Computed values

At the DFT (PBEsol) level, In2O3 (Fdd2) shows an electron effective mass of 0.14 mₑ. Experimentally, In2O3 (Ia-3) has an electron mass of 0.3 m_e (crystalline).
At the DFT (PBEsol) level, ordered Hf<sub>0.25</sub>Zr<sub>0.75</sub>O<sub>2</sub> (Pmm2, #25) (biaxially strained by +2.4% in the (100) plane) shows an electron effective mass of 0.84 mₑ.
According to rev-vdW-DF2, GaB3N3As (Cm) (at 3 GPa) (remark: doubtful: the gap is so narrow that the bands may be inverted) has an electron effective mass of 0.71 mₑ.
At the LAK level, BaSrHfSnO6 (P42/m) shows an electron effective mass of 0.39 mₑ.
According to optB86b-vdW, BaAl<sub>2</sub>HfO<sub>6</sub> (P4/mmm, #123) (P = 7.5 GPa) has an electron effective mass of 0.54 mₑ.
According to optB88-vdW, BaSrZr2O6 (P4/mmm) has an electron effective mass of 0.48 mₑ.
At the DFT (LDA) level, GeBi2Sb2Te7 (P3m1) (remark: doubtful: the gap is so narrow that the bands may be inverted) shows an electron effective mass of 0.10 mₑ.
According to DFT (PBE), Tl3ClBr2 (P-6m2) (+1.2% biaxial strain in the (0001) plane) has an electron effective mass of 0.29 mₑ.
At the DFT (PBE) level, InAl<sub>2</sub>N<sub>3</sub> (Cc, #9) (biaxially strained by -2.25% in the (001) plane) shows an electron effective mass of 0.25 mₑ.
According to DFT (PBEsol), ordered Ga<sub>0.125</sub>Al<sub>0.875</sub>N (Pmm2, #25) (+0.5% axial strain in the [001] direction) has an electron effective mass of 0.37 mₑ.
At the DFT (PBE) level, KNaHI (P4mm, #99) shows an electron effective mass of 0.41 mₑ.
At the DFT (LDA) level, sphalerite-type CdTe shows an electron effective mass of 0.05 mₑ. As measured, CdTe (F-43m) has an electron mass of 0.092 m_e (bare mass, polaron effect removed, cyclotron resonance).
According to DFT (r2SCAN), Sc<sub>2</sub>YAlO<sub>6</sub> (P-6m2, #187) has an electron effective mass of 0.63 mₑ.
According to r²SCAN+D3(BJ), Ga<sub>2</sub>AlN<sub>3</sub> (P3m1, #156) (-1.5% axial strain in the [11-20] direction) has an electron effective mass of 0.22 mₑ.
At the DFT (r2SCAN) level, cubic CsPbBr3 (Pm-3m) shows an electron effective mass of 0.23 mₑ.
At the DFT (PBE) level, alpha-alane (AlH<sub>3</sub>) (biaxially strained by -1.6% in the (0001) plane) shows an electron effective mass of 0.31 mₑ.